CdPbGeO4 (Pmc21), biaxially strained by +1.6% in the (100) plane, cell otherwise fixed / HSEsol+SOC (remark: doubtful) / theoretical smallest valence-to-conduction band gap at the same k-point 0.325 eV
double perovskite strontium aluminum tantalate (Fm-3m), 2 GPa / DFT (PBEsol) / theoretical smallest valence-to-conduction band gap at the same k-point 3.598 eV
Rb2TaSCl5 (I4mm) / DD-RSH-CAM / theoretical smallest valence-to-conduction band gap at the same k-point 4.969 eV
VNO2F6 (Cmmm) / DSH / theoretical smallest valence-to-conduction band gap at the same k-point 8.242 eV
CdHgSe2 (cadmium mercury selenide) (Cm), under biaxial strain of +1.5% in the (001) plane / B3PW91 / theoretical smallest valence-to-conduction band gap at the same k-point 0.821 eV
KAu2PSe4 (I222), 3 GPa / evGW0@r2SCAN / theoretical smallest valence-to-conduction band gap at the same k-point 1.487 eV
CdZnSi2As4 (I-4), under biaxial strain of -1% in the (100) plane / HSE06 hybrid DFT / theoretical smallest valence-to-conduction band gap at the same k-point 1.709 eV / strain energy per atom 1.643 meV atom⁻¹ / mean in-plane normal stress in the tension-positive convention -1.166 GPa
Mg2CdZn2Se5 (magnesium cadmium zinc selenide) (R3m) / DD-r2SCANH / theoretical smallest valence-to-conduction band gap at the same k-point 2.756 eV